Calculated properties

Pd2Au3Sn2 intermetallic in C2/m, (100) slab, 4.6 Å thick film by DFT-PBEsol => calculated E_gap 0.00 eV
yttrium indium nitride (Y2InN) in Cmcm, (001) slab, 9.6 Å thick film by DFT-r2SCAN => work function Φ 3.01 eV
Rb2GeClBr3 in Immm by DFT-HSE06 => ΔH_f -1.43 eV atom⁻¹
Zn5Cd3S8 in Cm by DFT-HSE06 => calculated E_gap 2.81 eV